Calculated properties

| Formula | Space group | Method | Result | experiment |
|---|---|---|---|---|
| Be2YN2Cl | P-6m2, No. 187 | SevenNet-l3i5+D3(BJ) (machine-learned potential) | formation energy per atom -1.1 eV atom⁻¹ | - |
| zinc-blende silicon carbide | - | HSE06+D3(BJ) | computed minimum vertical band gap 5.754 eV | smallest direct gap 6.0 eV (cubic, 300 K) |